DFT results

When SrTiO3 (Pm-3m) is measured, the shear modulus is 116.78 GPa (perovskite, cubic, 298 K, Hill average of single-crystal constants, ultrasonic pulse) and the Young's modulus is 267 GPa. At the r2SCAN+U+rVV10 level, cubic perovskite strontium titanium trioxide shows a shear modulus G of 125 GPa and a Young's modulus of elasticity of 308 GPa.

According to r2SCAN+rVV10, In3TeSe3 (space group R-3, #148) has a shear modulus G of 15 GPa and a Young's modulus of elasticity of 40 GPa.

At the DFT (PBEsol) level, Y6PtCu23Zn6 (space group P3m1, #156) shows a shear modulus G of 45 GPa and a Young's modulus of elasticity of 121 GPa.

According to r2SCAN meta-GGA, NiAs-type RhBi (space group P63/mmc) has a shear modulus G of 46 GPa and a Young's modulus of elasticity of 124 GPa.